Computed values

NdBiTeO6 (P212121) (temperature: 300) was studied in DFT-HSE06, where its lattice thermal conductivity along c at 300 K by the Boltzmann equation in HSE06 equals 1.74 W/(m K).
SiB<sub>2</sub>O<sub>5</sub> (No. 5) (temperature: 300) was studied in DFT-HSE06, where its lattice thermal conductivity along c at 300 K by the Boltzmann equation in HSE06 equals 47.53 W/(m K).
Within DFT-HSE06, AlN (No. 216) (temperature: 300) is found to have a lattice thermal conductivity along c at 300 K by the Boltzmann equation in HSE06 of 313.47 W/(m K). As measured, AlN (P63mc) has a thermal conductivity of 180 W/(m K) (substrate ceramic).
Within DFT-HSE06, GaScO<sub>3</sub> (No. 119) (temperature: 300) is found to have a lattice thermal conductivity along c at 300 K by the Boltzmann equation in HSE06 of 15.22 W/(m K).
Ti<sub>4</sub>ZnMg<sub>3</sub>O<sub>12</sub> (No. 146) (temperature: 300) was studied in DFT-HSE06, where its lattice thermal conductivity along c at 300 K by the Boltzmann equation in HSE06 equals 5.79 W/(m K).
Within DFT-HSE06, K2Pd3Te4 (Fddd) (temperature: 300) is found to have a lattice thermal conductivity along c at 300 K by the Boltzmann equation in HSE06 of 0.18 W/(m K).
Within DFT-HSE06, Co<sub>2</sub>NiCaO<sub>6</sub> (No. 12) (temperature: 300) is found to have a lattice thermal conductivity along c at 300 K by the Boltzmann equation in HSE06 of 11.33 W/(m K).
Al<sub>3</sub>Ge<sub>2</sub>Sb<sub>3</sub> (No. 160) (temperature: 300) was studied in DFT-HSE06, where its lattice thermal conductivity along c at 300 K by the Boltzmann equation in HSE06 equals 25.51 W/(m K).
CdHgMg<sub>2</sub>S<sub>4</sub> (No. 121) (temperature: 300) was studied in DFT-HSE06, where its lattice thermal conductivity along c at 300 K by the Boltzmann equation in HSE06 equals 3.00 W/(m K).
GaLaTeO<sub>6</sub> (No. 149) (temperature: 300) was studied in DFT-HSE06, where its lattice thermal conductivity along c at 300 K by the Boltzmann equation in HSE06 equals 6.58 W/(m K).
Si2O3Br2 (R3) (temperature: 300) was studied in DFT-HSE06, where its lattice thermal conductivity along c at 300 K by the Boltzmann equation in HSE06 equals 0.83 W/(m K).
α-Zn<sub>3</sub>P<sub>2</sub>O<sub>8</sub> (temperature: 300) was studied in DFT-HSE06, where its lattice thermal conductivity along c at 300 K by the Boltzmann equation in HSE06 equals 2.83 W/(m K).